According to r2SCAN, Heusler Pd₂MnSb (Fm-3m, no. 225) has a ρ of 9.69 g/cm^3, an E_coh of 3.94 eV atom⁻¹ and a DOS(E_F) of 0.33 per eV per atom.
According to r2SCAN+rVV10, LiSr₂SbTe (P6₃/mmc, no. 194) has a ρ of 4.55 g/cm^3, an E_compound − E_competing phases of 9 meV/atom and an E_coh of 3.65 eV atom⁻¹.
According to r2SCAN, NbMoN₃ (Cmcm, no. 63) has a ρ of 7.55 g/cm^3, an E_compound − E_competing phases of 156 meV/atom, an E_coh of 5.96 eV atom⁻¹ and a DOS(E_F) of 0.30 per eV per atom.
At the r2SCAN level, Ni₂Pt (P2/m, no. 10) shows a ρ of 13.88 g/cm^3, an E_compound − E_competing phases of 12 meV/atom, an E_coh of 5.06 eV atom⁻¹ and a DOS(E_F) of 0.74 per eV per atom.
According to r2SCAN, FeRh (P4/nmm) has a ρ of 9.93 g/cm^3, an E_coh of 5.16 eV atom⁻¹ and a DOS(E_F) of 0.546 per eV per atom.
At the r2SCAN level, CdZrO₃ (Pnma, no. 62) shows a ρ of 6.61 g/cm^3, an E_compound − E_competing phases of 39 meV/atom and an E_coh of 5.77 eV atom⁻¹.
According to r2SCAN, PaPt₅Al (P4/mmm, no. 123) has a ρ of 17.03 g/cm^3, an E_compound − E_competing phases of 4 meV/atom, an E_coh of 6.49 eV atom⁻¹ and a DOS(E_F) of 0.35 per eV per atom.
At the r2SCAN level, Zr₂WC₃ (C2/m, no. 12) shows a ρ of 9.32 g/cm^3, an E_coh of 7.68 eV atom⁻¹ and a DOS(E_F) of 0.29 per eV per atom.
According to r2SCAN, RbK₃Sc₃₆Zr₁₆O₈ (P-6m2, no. 187) has a ρ of 4.05 g/cm^3, an E_compound − E_competing phases of 94 meV/atom, an E_coh of 4.81 eV atom⁻¹ and a DOS(E_F) of 0.64 per eV per atom.
At the r2SCAN level, Cd₅Sn₃Ge₂N₁₀ (Pna2₁, no. 33) shows a ρ of 6.85 g/cm^3, an E_compound − E_competing phases of 77 meV/atom and an E_coh of 3.51 eV atom⁻¹.
At the r2SCAN+rVV10 level, MgH₂ (P-3m1, no. 164) shows a ρ of 1.27 g/cm^3 and an E_coh of 2.36 eV atom⁻¹. Measurements on MgH2 (P42/mnm) find a density of 1.45 g/cm³ and a cohesive energy of 658.3 kJ/mol (298 K).
At the r2SCAN level, Ba₆Ru₃O₁₄ (P3, no. 143) shows a ρ of 5.43 g/cm^3, an E_compound − E_competing phases of 99 meV/atom, an E_coh of 5.22 eV atom⁻¹ and a DOS(E_F) of 0.39 per eV per atom.
According to r2SCAN, Ca₂FeIr₅B₂ (P4/mbm, no. 127) has a ρ of 13.40 g/cm^3, an E_coh of 6.16 eV atom⁻¹ and a DOS(E_F) of 0.263 per eV per atom.
At the r2SCAN level, HfTi₇ (P-6m2, no. 187) shows a ρ of 5.94 g/cm^3, an E_compound − E_competing phases of 40 meV/atom, an E_coh of 4.86 eV atom⁻¹ and a DOS(E_F) of 0.82 per eV per atom.
At the r2SCAN level, Sr₂Cd(PO₄)₂ (R-3m, no. 166) shows a ρ of 4.97 g/cm^3 and an E_coh of 5.38 eV atom⁻¹.
At the HSEsol level, PrAg₁₆Ga₈Al₇Se₃₂ (P1, no. 1) shows a ρ of 5.45 g/cm^3 and an E_compound − E_competing phases of 22 meV/atom.